DFT results

crystal	space group	system	theory	remark	result	lab value
Ag3Sn	P-3m1	-	PBEsol	-	300 K lattice-scattering resistivity along c 7.171 uOhm cm; λ 0.406; average distance an electron travels between collisions at 300 K 15.06 nm	Ag3Sn (Cu3Ti type (oP8), Pmmn): resistivity 12.5 μΩ cm
fcc Ca	Fm-3m	+1% biaxial strain in the (111) plane	r2SCAN	doubtful	300 K lattice-scattering resistivity along c 5.538 uOhm cm; λ 0.126	unstrained Ca (Fm-3m): resistivity 3.42 μΩ cm (298 K)
hexagonal Be	P6₃/mmc	uniaxially strained by +1.2% along [0001]	r2SCAN	-	300 K lattice-scattering resistivity along c 4.276 uOhm cm; average distance an electron travels between collisions at 300 K 68.24 nm	unstrained Be (hcp, P63/mmc): resistivity 4.3 μΩ cm (along c, 293 K)
HfTaC2	P4/mmm	1 + 1 superlattice	PBEsol	-	300 K lattice-scattering resistivity along c 12.50 uOhm cm; λ 0.553; average distance an electron travels between collisions at 300 K 6.986 nm	-